SevenNet-0 (machine-learned potential) gives MnPtNi2 in Pmm2 (remark: without LO-TO splitting) a top zone-centre optical mode of 245 1/cm. MACE-MPA-0 (machine-learned potential) gives In4CN3 in Pm-3m a Voigt–Reuss–Hill shear modulus of 93.36 GPa, a VRH Young's modulus of 236.4 GPa, an elastic modulus C11 of 298.8 GPa, an elastic modulus C12 of 103.5 GPa, an elastic modulus C44 of 90.61 GPa and an isotropic Poisson ratio (VRH) of 0.266.